Mg$_{2}$HfO$_{4}$ (C2/m) was studied in DFT-r2SCAN, where its E$_{f}$ equals -3.33 eV atom⁻¹.

La2LuNbO7 (Ama2) was studied in DFT-HSE06, where its E$_{f}$ equals -3.49 eV atom⁻¹.

Within DFT-r2SCAN, Nb$_{5}$V$_{2}$CN$_{6}$ (P3m1) is found to have an E$_{f}$ of -1.17 eV atom⁻¹.

Ti$_{2}$C (Pnma) was studied in SevenNet-l3i5 (machine-learned potential), where its E$_{f}$ equals -0.72 eV atom⁻¹.